With PET-MAD-S 1.6 (machine-learned potential), we obtain for MgAl$_2$GeN$_4$ in I-42m a minimum optical phonon frequency ω$_{min}$ at the Γ point (imaginary modes negative) of 292.2 cm-1.

With DFT-r2SCAN, we obtain for Sc$_3$SnN$_2$ in P6$_3$/mmc (under an applied pressure of 6 GPa) a DOS within ~0.4 eV of E$_F$ of 0.229 states/eV per atom.